Calculated properties

[harmonic transition-state theory on optB88-vdW//rev-vdW-DF2] *CH2CHCHC → *CHCHCHC + *H on RuAl(100) (Al-terminated) (remark: the same calculation in rev-vdW-DF2 missed its lab check on barriers): log10 k_fwd (s⁻¹) at 200 °C = 1.2, log10 k_fwd (s⁻¹) at 300 °C = 3.3, log10 k_fwd (s⁻¹) at 400 °C = 4.8, log10 k_b (s⁻¹ per site, unit coverages) at 300 °C = 5.9
[B2GP-PLYP-D3(BJ)//ωB97X-D3(BJ)] gas-phase dissociative ionization e⁻ + Te(tBu)F → Te(tBu)⁺ + F + 2 e⁻ (remark: not checked against measurements): thermochemical reaction threshold ΔE(0 K) = 11.46 eV
[r2SCAN-D4//ωB97X-D3(BJ)] bimolecular gas-phase exchange WF6 + AlCl3 → WClF5 + AlCl2F (remark: not checked against measurements; a lower saddle may exist): H(TS) − ΣH(isolated starting reactants) at 298 K for step 1 of 2 on the singlet path = 3.8 kJ/mol
[rev-vdW-DF2] Cl–H bond scission of HCl* to Cl* + H* over the Si termination of NbSi2(10-12) (remark: this method missed its lab check; the saddle has no imaginary mode on a rigid slab; the saddle is mainly another motion than the bond's breaking): reaction barrier measured from the adsorbed reactant = 0.05 eV, E_a,app (from the gas-phase reactant) = -0.18 eV
[PBE0-D3(BJ)//ωB97X-D3(BJ)] the gas-phase dissociation BCl2(OEt) → BCl(OEt) + Cl (remark: not checked against measurements): D_0 = 5.07 eV
[ωB97M-V//PBE0-D3(BJ)] gas-phase reaction Hf(MeCp)2Me(OMe) → Hf(MeCp)2HMe + HCHO (remark: not checked against measurements): enthalpy change of the reaction at 298 K = 232.1 kJ/mol, Gibbs free energy of reaction at 298 K and 1 bar = 185 kJ/mol, Gibbs free energy of reaction at 500 K and 1 bar = 151 kJ/mol, Gibbs free energy of reaction at 700 K and 1 bar = 117 kJ/mol
[PBEsol (partly with r2SCAN force constants) + T-matrix and Boltzmann transport] C (Fd-3m, no. 227), Y_C defect, charge state q = 0, spin S = 1/2, defect density 1×10²⁰ cm⁻³ (remark: the same calculation in r2SCAN missed its lab check; leaves out scattering by the defect's spin or reorientation; from a small supercell, whose images affect the defect strongly; rough, as an atom is too loosely held to be harmonic; rough, as its distortion may be an artifact of one k-point): phonon thermal conductivity at 300 K with the defect's mass mismatch but unchanged force constants = 570 W/m·K, κ_L (300 K, defect IFC perturbation only) = 331 W/m·K
[r2SCAN+rVV10] amorphous SiOC (9 at.% C, no H, modeled as Si42C10O64), reaction Si-O + HCl → Si-Cl + H-O of one molecule with one Si-O bond, for one representative 1.63 Å Si–O bond, attacked Si coordinated by 4 O, leaving O by 2 Si, Si–O–Si angle 134° (remark: the glass is a bond-switching model; rough, as the saddle's unstable mode wasn't resolved; the attacked bond doesn't fully break): zero-point correction to E_TS, with the free gas and the empty glass as reference = 0.13 eV